Calculated properties

Compound  Symmetry  System  Method  Remark  ε(0)  experiment
SnBi₂SrO₆  R3  at 4 GPa  DFT (r2SCAN)  -  37.3  -
CsK2RbAu2P2  Pm  -  DFT-PBEsol  doubtful  14.4  -
SnCdBeSiP₄  I4̄  -  DFT (r2SCAN)  -  12.1  -
Sn3GeO8  P-4m2  +1% biaxial strain in the (110) plane  r²SCAN+D3(BJ)-ATM  -  14.2  -
ZnMg₃Ge₂O₈  Cm  -  DFT (r2SCAN)  -  17.8  -
HgCa₂F₆  Immm  +2.4% biaxial strain in the (001) plane  DFT (r2SCAN)  -  9.1  -
WMo₃O₁₂  P1  +3% biaxial strain in the (001) plane, other dimensions held  DFT-PBEsol  -  15.3  -
SnBaN₂  I4̄2d  -  SOGGA  -  18.8  -
KRb₂TeH  P4/mmm  -  DFT-PBEsol  -  12.9  -
HfScNO₂  I2₁2₁2₁  -  DFT-PBEsol  -  52.1  -
CuNaC₂  P4/mmm  -  DFT (r2SCAN)  doubtful  6.5  -
AlP  P4₂/mnm  -  SG4  -  10.4  AlP (zincblende, F-43m): static permittivity = 9.9
Mg2Sb2O7  C2/m  -  r²SCAN+D3(BJ)-ATM  -  10.0  -
SiO2  C2221  +2.4% shear strain between [100] and [010]  DFT (r2SCAN)  -  3.9  unstrained SiO2 (amorphous): static permittivity = 3.9 (298 K)
CdMg₂Se₃  Cc  -  DFT (r2SCAN)  -  7.6  -
WLu₅LaO₁₂  P1  -  DFT (r2SCAN)  -  24.3  -